Compound & Case & Functional & Remark & Result \\
\hline
isolated Sb adatom on clean β-Si$_{3}$N$_{4}$(0001) & - & HSE06//r2SCAN+rVV10 & the same calculation in r2SCAN+rVV10 missed its lab check on barriers; the surface is metastable, as it has a lower form & adatom migration barrier for hopping in the most favourable direction 1.717 eV \\
oxidation of the Si-H bond of SiH$_{3}$-H by H$_{2}$O$_{2}$ in aqueous HCl & 3 extra explicit H2O, preassociated etchant at 1 mol/L, concerted oxidation & r2SCAN-D4/SMD//B3LYP-D4 & this method missed its lab check; another saddle is lower in this method & activation free energy at 25 °C (largest rise from the reactants or any earlier minimum) 108.2 kJ mol⁻¹; log10 of the pseudo-first-order Eyring rate constant per bond in s⁻¹ at 25 °C and 1 mol/L preassociated etchant -6.2 \\
rutile tin(IV) oxide & Br hopping between interstitial positions, path: the lowest for long-range travel along one line, charge +1 & GGA-PBEsol & a rival form or path lies close; not checked against measurements & lowest principal component of the activation elastic dipole tensor, transition state minus the orientation average of the ground state (positive if the crystal expands) -14.5 eV; ΔP$_{2}$ (ΔP$_{1}$ ≤ ΔP$_{2}$ ≤ ΔP$_{3}$), principal values of the saddle-point elastic dipole minus the orientation-averaged ground-state dipole, positive = expansive -8.4 eV; ΔP$_{max}$, largest principal elastic dipole of the transition state after subtracting the orientation-averaged ground-state dipole (positive for dilatation of the crystal) 14.6 eV \\
amorphous GaZnO_x (Ga/Zn = 2/1) & Ga atom (bonded to 4 O; 3.21 Å from the defect) at an O vacancy holding one H (charge -1; as H on metal; the missing O was bonded to 2 Ga and 1 Zn; nearest metals Ga at 1.4 Å, Zn at 1.8 Å, Ga at 2.2 Å, Ga at 3.1 Å and Ga at 3.2 Å) & r²SCAN & such values missed their lab check; a learned potential made the glass; metals trap two of the electrons & gallium-71 quadrupolar coupling C_Q -14.7 MHz; electric field gradient asymmetry parameter 0.58 \\